First-principles data

| compound | system | functional | remark | result |
|---|---|---|---|---|
| α-cristobalite SiO2(101) with single silanols (one OH per surface Si) at 4.9 per nm² | reaction O-H* + SiCl4 → O-SiCl3* + HCl (first ligand exchange), surface cell area 1.63 nm² | RPBE//r2SCAN+rVV10 | not checked against measurements | energy of adsorption before reaction, with negative values for bound states 0.25 eV; E_rxn (separated products vs. separated reactants) -0.06 eV; E(adsorbed products) − E(separated reactants), before desorption -0.16 eV; energy required to desorb the gaseous product 0.10 eV |
| ionization of the monoanion [VO2Cl(OH)]⁻ to the dianion [VO3Cl]²⁻ and H⁺ in aqueous media | - | ωB97M-V/SMD//B3LYP-D4 with no outer waters and a literature proton hydration energy | this method missed its lab check; the method's mean absolute error on like measurements is 4.1 log units | pKa value at 25 °C 11.0; standard Gibbs free energy of reaction at 25 °C 62.9 kJ mol⁻¹ |